Simulation summary

When YMgZn17 [R3m, No. 160] is calculated with r2SCAN, the CIELAB lightness is 87, the a* value is -1, the b* is -3 and the CIELAB chroma is 3. We ran r2SCAN on Mg4ZnSn3 [P4/mmm, No. 123] and found that its CIELAB lightness is 91, its a* value is 0.00, its b* is -3 and its CIELAB chroma is 3. We ran r2SCAN on Y6AsP2S3 [C2/m, No. 12] and found that its CIELAB lightness is 43, its a* value is -11, its b* is -20 and its CIELAB chroma is 23. We ran r2SCAN on Y2HfNiCu2Al3 [Amm2] and found that its CIELAB lightness is 77, its a* value is 0.00, its b* is 0.00 and its CIELAB chroma is 1. We ran r2SCAN+rVV10 on Y3SbSe2 [Immm, No. 71] and found that its CIELAB lightness is 49, its a* value is -5, its b* is -12 and its CIELAB chroma is 13. When MgPtZn2 [Pnma, No. 62] is calculated with r2SCAN, the CIELAB lightness is 83, the a* value is 1, the b* is 4 and the CIELAB chroma is 4. When Zr2Co2Ir2ZnIn [P-4m2, No. 115] is calculated with r2SCAN, the CIELAB lightness is 75, the a* value is -3, the b* is 3 and the CIELAB chroma is 4. We ran r2SCAN on Mg4IrPdIn2 [P-6m2] and found that its CIELAB lightness is 79, its a* value is 4, its b* is 6 and its CIELAB chroma is 7. We ran r2SCAN on Sr2PtAg2 [Cmcm, No. 63] and found that its CIELAB lightness is 74, its a* value is 1, its b* is 5 and its CIELAB chroma is 5. We ran r2SCAN on VCo3In2 [P4/mmm, No. 123] and found that its CIELAB lightness is 78, its a* value is -2, its b* is -1 and its CIELAB chroma is 2. We ran r2SCAN on Y8CP3S4 [R-3m, No. 166] and found that its CIELAB lightness is 54, its a* value is -7, its b* is -4 and its CIELAB chroma is 8. When Hf3Cu2Zn3 [P-62m] is calculated with r2SCAN, the CIELAB lightness is 80, the a* value is 5, the b* is 2 and the CIELAB chroma is 5. We ran r2SCAN on CeNiZn [P-62m, No. 189] and found that its CIELAB lightness is 79, its a* value is 3, its b* is -1 and its CIELAB chroma is 3. We ran r2SCAN on Sr2MgCuZn2 [Ibam] and found that its CIELAB lightness is 84, its a* value is -1, its b* is -1 and its CIELAB chroma is 2. When Cr3NiSb4 [P-3m1, No. 164] is calculated with r2SCAN, the CIELAB lightness is 76, the a* value is -3, the b* is 4 and the CIELAB chroma is 5. We ran r2SCAN on Er2Ni2Al [Immm, No. 71] and found that its CIELAB lightness is 79, its a* value is 0.00, its b* is 2 and its CIELAB chroma is 2.